Computed values

AgZn5C3 (space group P-1)
functional: DFT (r2SCAN)
calculated band gap: 0.00 eV

triclinic Al6Ca10Si13N30 (space group P1, No. 1)
functional: hybrid DFT (HSE06)
calculated band gap: 3.06 eV

monoclinic HfAg2O3 (space group C2/m, No. 12)
functional: DFT (r2SCAN)
calculated band gap: 1.69 eV

monoclinic Cu3BiFr2F11 (space group Cm, No. 8)
functional: r²SCAN+U
calculated band gap: 2.62 eV

hexagonal AlKSiAs2 (space group P63mc, No. 186)
functional: r²SCAN+rVV10
calculated band gap: 0.71 eV

orthorhombic Sn2AlSe5F (space group Cmmm, No. 65)
functional: r²SCAN+rVV10
calculated band gap: 0.00 eV

triclinic Ga3CsTe8Cl12 (space group P1, No. 1)
functional: hybrid DFT (HSE06)
calculated band gap: 1.25 eV

rhombohedral CdK3CsAsP (space group R3m, No. 160)
functional: hybrid DFT (HSE06)
calculated band gap: 1.25 eV